DFT results

| compound | symmetry | method | elastic stiffness constant C44 [GPa] | ν (Hill average) | speed of sound (longitudinal, polycrystalline) [km s⁻¹] | speed of sound (shear waves, polycrystal) [km s⁻¹] | Debye temperature derived from elastic moduli [K] |
|---|---|---|---|---|---|---|---|
| AgMgP | P4/nmm, #129 | PET-MAD-S 1.6 (machine-learned potential) | 36.98 | 0.315 | 5.048 | 2.624 | 335.9 |
| AuLaSb | P3m1, #156 | PET-MAD-S 1.6 (machine-learned potential) | 31.20 | 0.309 | 3.176 | 1.670 | 184.5 |
| AuBa4Ga | P4/mmm, #123 | HSE | 6.89 | 0.246 | 2.340 | 1.357 | 126.8 |
| BaEu4Y | P4/mmm, #123 | SevenNet-l3i5 (machine-learned potential) | 8.76 | 0.319 | 2.115 | 1.091 | 103.1 |
| CuHg2InTe4 | I-42m, #121 | PET-OMAD-S (machine-learned potential) | 20.59 | 0.355 | 2.983 | 1.415 | 149.1 |
| Mo2Nb4Ru3 | P-3m1, #164 | GGA-PBEsol | 96.30 | 0.334 | 6.006 | 2.998 | 400.4 |
| Ta2Hf2Ru | I4/mmm | MACE-MPA-0 (machine-learned potential) | 73.54 | 0.361 | 3.962 | 1.849 | 233.1 |
| AsCsZn | P4/nmm, #129 | BEEF-vdW | 9.46 | 0.205 | 2.563 | 1.561 | 163.6 |